Calculated properties

When La₂CaGeO (space group P4/mmm) (in the CaLa₂SnO lattice) is calculated with optB88-vdW, the electronic DOS in a window of about ±0.2 eV centered on the Fermi energy is 0.925 states/eV per atom.

We ran MS-PBEl on ZnLa₂Ca (space group P4/mmm) ((100)-plane biaxial strain: -0.8%) and found that its electronic DOS in a window of about ±0.2 eV centered on the Fermi energy is 1.056 states/eV per atom, its average electron speed at the Fermi level is 2.469 10⁵ m/s, its ΔE vs. the undeformed cell is 0.917 meV per atom and its ⟨σ∥⟩ (tension positive) is -0.446 GPa.

When IrRu₂W (space group Cmcm) is calculated with TM, the electronic DOS in a window of about ±0.2 eV centered on the Fermi energy is 0.631 states/eV per atom.

We ran r²SCAN+rVV10 on PbSi2CGe2 (space group P3m1) (+2% biaxial strain in the (11-20) plane) and found that its electronic DOS in a window of about ±0.2 eV centered on the Fermi energy is 0.050 states/eV per atom, its ΔE vs. the undeformed cell is 9.261 meV per atom and its ⟨σ∥⟩ (tension positive) is 3.593 GPa.

We ran HSE06 on Al₄Ni₂TaTi (space group Pmm2) (uniaxially strained by -1% along [001]) and found that its electronic DOS in a window of about ±0.2 eV centered on the Fermi energy is 0.366 states/eV per atom, its ΔE vs. the undeformed cell is 0.861 meV per atom and its uniaxial normal stress (compression negative) is -2.119 GPa.

When InMg₂N (space group P6₃/mmc) is calculated with rMS-RPBEl, the electronic DOS in a window of about ±0.2 eV centered on the Fermi energy is 0.272 states/eV per atom.

When Ni₂IrRu₃ (space group P3m1) is calculated with vdW-DF, the electronic DOS in a window of about ±0.2 eV centered on the Fermi energy is 1.441 states/eV per atom.

When Ga₃InP₂Sb₂ (space group P3m1) (in the InAl₃P₂Sb₂ lattice) is calculated with r²SCAN+D3(BJ)-ATM, the electronic DOS in a window of about ±0.2 eV centered on the Fermi energy is 0.030 states/eV per atom.